tetragonal CaLaCo4B4 (space group #123) was studied in DFT-r2SCAN, where its C11 equals 302 GPa, its C12 equals 74.5 GPa, its C13 equals 59.7 GPa, its C33 equals 172 GPa, its C44 equals 62.3 GPa and its C66 equals 139 GPa.
monoclinic C8H6N3NaO2 (space group #15) was studied in r²SCAN+rVV10, where its C11 equals 40.8 GPa, its C12 equals 10.0 GPa, its C13 equals 11.2 GPa, its C22 equals 26.3 GPa, its C23 equals 17.6 GPa and its C33 equals 19.0 GPa.